oxygen vacancy (V_O) in amorphous InGaZnO4 quenched at 3 K/ps, sample #4, 168 atoms
functional: DD-PBE0
remark: a learned potential made the glass; not checked against measurements
depth of the thermodynamic transition level ε(+2/0) below the CBM, using the most stable site for each charge: -0.10 eV